DFT-HSE06 gives an O-site vacancy in monoclinic hafnium oxide (No. 14) (charge -2, spin 1, on the O site with 4 Hf at a mean 2.20 Å, about C1 symmetry, nucleus: O with 3 Hf at 2.02 to 2.12 Å, 3.81 Å from the atom with the most spin) (remark: the ground state is unsure) an isotropic ¹⁷O HFCC of -4.10 MHz, an anisotropic ¹⁷O hyperfine coupling constant b (A∥ = a + 2b) of -1.18 MHz, a nuclear quadrupole coupling constant of ¹⁷O of 0.97 MHz, an EFG asymmetry parameter η of 0.80, a Voronoi spin population of the atom of 0.046 electrons and a l = 0 projected spin population in the atom's PAW sphere of 0.001 electrons.
DFT-HSE06 gives a pair made of an Al-on-Zn substitution and a Zn-site vacancy in wurtzite zinc oxide (charge 0, spin 1/2, about C1 symmetry, nucleus: O with 3 Zn at 2.00 to 2.01 Å, with the most spin) an isotropic ¹⁷O HFCC of -55.1 MHz, an anisotropic ¹⁷O hyperfine coupling constant b (A∥ = a + 2b) of -127 MHz, a nuclear quadrupole coupling constant of ¹⁷O of -13.3 MHz, an EFG asymmetry parameter η of 0.00, a Voronoi spin population of the atom of 0.867 electrons and a l = 0 projected spin population in the atom's PAW sphere of 0.013 electrons.
DD-PBE0 on HSE06 geometries predicts that a Fe-on-Zr substitution in baddeleyite (zirconia) (charge -1, spin 5/2, about C1 symmetry, nucleus: O with 3 Zr at 2.13 to 2.24 Å and 1 Fe at 2.17 Å, 2.17 Å from the atom with the most spin) has an isotropic ¹⁷O HFCC of -8.01 MHz, an anisotropic ¹⁷O hyperfine coupling constant b (A∥ = a + 2b) of -2.61 MHz, a nuclear quadrupole coupling constant of ¹⁷O of -1.00 MHz and a Voronoi spin population of the atom of 0.080 electrons.
r2SCAN on HSE06 geometries predicts that an oxygen–titanium divacancy in anatase titanium dioxide (No. 141) (charge -1, spin 1/2, about Cs symmetry, nucleus: O with 3 Ti at 1.94 to 1.98 Å, 2.65 Å from the atom with the most spin, mean of 2 alike) (remark: this charge is never the stable one; in a test radical the isotropic part was over 25% off the all-electron value) has an isotropic ¹⁷O HFCC of -13.4 MHz and an anisotropic ¹⁷O hyperfine coupling constant b (A∥ = a + 2b) of -8.55 MHz.
PBEsol on HSE06 geometries gives a hafnium–oxygen divacancy in HZO (No. 7) (polar orthorhombic phase, Hf and Zr in alternate (001) planes, charge -1, spin 1/2, on the O site with 2 Hf and 1 Zr at a mean 2.11 Å, about C1 symmetry, nucleus: O with 2 Zr at 2.10 Å, 1 O at 2.22 Å and 1 Hf at 2.70 Å, with the most spin) (remark: this charge is never the stable one) an isotropic ¹⁷O HFCC of -23.1 MHz, an anisotropic ¹⁷O hyperfine coupling constant b (A∥ = a + 2b) of -84.8 MHz, a nuclear quadrupole coupling constant of ¹⁷O of -8.22 MHz and a Voronoi spin population of the atom of 0.558 electrons.
r2SCAN on HSE06 geometries predicts that a pair made of a P-on-Si substitution and a H interstitial defect in quartz (silica) (No. 154) (charge -1, spin 1/2, about C1 symmetry, nucleus: O with 1 Si at 1.59 Å and 1 P at 1.72 Å, 1.72 Å from the atom with the most spin) (remark: this charge is never the stable one; in a test radical the isotropic part was over 25% off the all-electron value) has an isotropic ¹⁷O HFCC of -75.7 MHz and an anisotropic ¹⁷O hyperfine coupling constant b (A∥ = a + 2b) of -10.0 MHz.
DFT-HSE06 predicts that Al on Ga's site next to a vacancy of Zn in InGaZnO4 (P2/m) (Ga and Zn ordered in rows, charge -1, spin 1/2, about C1 symmetry, nucleus: O with 1 Ga at 1.90 Å and 1 Zn at 1.99 Å, with the most spin) (remark: this charge is never the stable one) has an isotropic ¹⁷O HFCC of -47.9 MHz, an anisotropic ¹⁷O hyperfine coupling constant b (A∥ = a + 2b) of -127 MHz, a nuclear quadrupole coupling constant of ¹⁷O of -13.7 MHz, an EFG asymmetry parameter η of 0.39, a Voronoi spin population of the atom of 0.850 electrons and a l = 0 projected spin population in the atom's PAW sphere of 0.012 electrons.
DFT-HSE06 gives a pair made of a C-on-Al substitution and a H interstitial defect in α-alumina (charge -1, spin 1/2, about C1 symmetry, nucleus: O with 3 Al at 1.75 to 1.83 Å, 2.31 Å from the atom with the most spin) (remark: this charge is never the stable one) an isotropic ¹⁷O HFCC of -41.8 MHz, an anisotropic ¹⁷O hyperfine coupling constant b (A∥ = a + 2b) of -10.5 MHz, a nuclear quadrupole coupling constant of ¹⁷O of 3.56 MHz, an EFG asymmetry parameter η of 0.58, a Voronoi spin population of the atom of 0.060 electrons and a l = 0 projected spin population in the atom's PAW sphere of 0.005 electrons.